Computed values

PtAl2 (Fm-3m), O_i by RPBE + defect scattering theory (remark: not checked against measurements) → residual resistivity in the dilute limit 9.49 μΩ cm per at.%
W5Si3 (I4/mcm), V_W, Wyckoff position 16k, occupied by W by PBEsol + defect scattering theory (remark: not checked against measurements; spin-orbit coupling would change it) → residual resistivity in the dilute limit (averaged over directions) 43.7 μΩ cm per at.%
Al3Ti (I4/mmm), Si_Al, Al(4d) site in the D0_22 phase by PBEsol + defect scattering theory (remark: not checked against measurements) → residual resistivity in the dilute limit (averaged over directions) 1.33 μΩ cm per at.%
Ru (P63/mmc), Ni_Ru by PBEsol + defect scattering theory → residual resistivity in the dilute limit (averaged over directions) 2.83 μΩ cm per at.%